DFT results

According to transition-state theory on rev-vdW-DF2//r2SCAN+rVV10, trichloro(cyclopentadienyl)hafnium adsorbed on a full inhibitor layer of acetic acid (bound by AcOH + OH* → C2H3O2* + H2O; 6.7 per nm²) on non-crystalline HfO2 with 6.7 surface OH groups per square nanometer (surface cell area 1.19 nm²) (remark: not checked against measurements; one patch of a glass that a learned potential made; with estimated vibrations) has an activation energy of non-dissociative desorption at 250 °C (Arrhenius) of 0.89 eV, a log10 of the rate constant for non-dissociative desorption in s⁻¹ at 150 °C of 9.2, a log10 of the rate constant for non-dissociative desorption in s⁻¹ at 250 °C of 11.2 and a log10 of the rate constant for non-dissociative desorption in s⁻¹ at 350 °C of 12.6.

According to transition-state theory on optB88-vdW//r2SCAN+rVV10, the reaction [C6H6N]* + MoO2Cl2 → Cl* + [C6H6N]MoO2Cl at a full inhibitor layer of aniline (bound by aniline + OH* → C6H6N* + H2O; 3.6 per nm²), less one molecule per cell, on (0001) surface of wurtzite CoO bearing 5.7 bridging OH groups per square nanometre, representing cobalt native oxide (surface cell area 1.40 nm², p = 10 Pa) (remark: not checked against measurements; an unconfirmed saddle; other bonds change too; this method nearly closes the oxide's gap; with estimated vibrations) has a log10 of net reaction events per site per second at 250 °C, disregarding competing reactions of -1.6, a log10 of net reaction events per site per second at 400 °C, disregarding competing reactions of 2.9 and a log10 of net reaction events per site per second at 550 °C, disregarding competing reactions of 4.1.

According to transition-state theory on optB88-vdW//r2SCAN+rVV10, the reaction RuO4 → RuO4* (between the inhibitors) at a full inhibitor layer of butanoic acid (bound by nPrCOOH → C4H7O2* + ½ H2; 6.3 per nm²), less one molecule per cell, on clean (0001) facet of Ru (surface cell area 1.57 nm², p = 10 Pa) (remark: not checked against measurements; from a constrained structure, not a true saddle; the adsorbed precursor is ionized, so this holds only at about one per cell; the inhibitors move aside, over an unknown barrier; the top may be a constrained point on the way into the layer; with estimated vibrations) has a decadic logarithm of the rate coefficient in s⁻¹ for reaction out of the adsorbed state at 250 °C of 4.0.

At the transition-state theory on r2SCAN+rVV10 (no better than guessing on published processes) level, the initial uptake of bis(acetylacetonato)dicarbonylruthenium with no inhibitor on adsorbate-free Ru(0001) paired with hydroxylated monoclinic-phase ZrO2(-111) bearing 4.5 bridging OH per square nanometre (precursor pressure at the surface 10 Pa) (remark: this method missed its lab check on sticking probabilities; first steps on ideal surfaces, not a film's selectivity; the limits are for a further step that takes 1 s or no time; this approach missed its lab check on selectivity; uptake on Ru(0001) may be too high; uptake on ZrO2 may be too high) shows a lower bound on the base-10 logarithm of the uptake rate on Ru(0001) relative to ZrO2 at 250 °C of 0.0, a lower bound on the base-10 logarithm of the uptake rate on Ru(0001) relative to ZrO2 at 350 °C of 2.6, an upper bound for the uptake rate on Ru(0001) relative to that on ZrO2, as log10, at 250 °C of 1.7 and an upper bound for the uptake rate on Ru(0001) relative to that on ZrO2, as log10, at 350 °C of 4.1.

According to rev-vdW-DF2//r2SCAN+rVV10, the reaction TiBr4 → TiBr3* + Br* at a full inhibitor layer of aniline (bound by aniline → C6H6N* + ½ H2; 4.5 per nm²), less one molecule per cell, on clean TiN(100) (surface cell area 1.78 nm²) (remark: not checked against measurements; from a constrained structure, not a true saddle; the top may be a constrained point on the way into the layer) has a TS energy relative to separated reactants of 0.01 eV and a TS energy on the inhibited surface relative to that on the uninhibited surface, each at its best site of 2.81 eV.

According to transition-state theory on r2SCAN+rVV10, the reaction [C6H6N]* + Si2Cl6 → Cl* + [C6H6N]Si(SiCl3)Cl2 at a full inhibitor layer of aniline (bound by aniline → C6H6N* + ½ H2; 5.4 per nm²), less one molecule per cell, on clean (111) facet of Cu (surface cell area 1.48 nm², p = 10 Pa) (remark: not checked against measurements; a higher saddle may lie on the way; a lower path may exist; from a constrained structure, not a true saddle; the top may be a constrained point on the way into the layer; with estimated vibrations) has a log10(A / s⁻¹) for the reaction from the adsorbed state at 400 °C of 13.0 and a decadic logarithm of the rate coefficient in s⁻¹ for reaction out of the adsorbed state at 400 °C of -7.2.

At the transition-state theory on r2SCAN+rVV10 level, H2 adsorbed on a full inhibitor layer of iodoethane (bound by EtI → C2H5* + I*; 2.6 per nm²) on clean (110) facet of Mo (surface cell area 1.54 nm²) (remark: this method missed its lab check on layers' densities and losses) shows a log10(A_des / s⁻¹) for molecular desorption at 250 °C of 11.7, a log10 of the rate constant for non-dissociative desorption in s⁻¹ at 150 °C of 12.1, a log10 of the rate constant for non-dissociative desorption in s⁻¹ at 250 °C of 12.1, a log10 of the rate constant for non-dissociative desorption in s⁻¹ at 350 °C of 12.0 and a log10 of the rate constant for non-dissociative desorption in s⁻¹ at 450 °C of 11.9.

At the optB88-vdW//r2SCAN+rVV10 level, the reaction [C4H9S]* + Ru(EtCp)2 → EtCp* + [C4H9S]Ru(EtCp) (Ru(EtCp)2 = bis(ethylcyclopentadienyl)ruthenium) at a full inhibitor layer of butanethiol (bound by BuSH → C4H9S* + ½ H2; 6.5 per nm²) on clean NiAl(110) (surface cell area 0.92 nm²) (remark: not checked against measurements; a surface atom is drawn up, over an unknown barrier; an inhibitor lifts off the surface, over an unknown barrier; crowded by its periodic images; from a constrained structure, not a true saddle) shows a surface reaction barrier starting from the adsorbed state of 4.45 eV.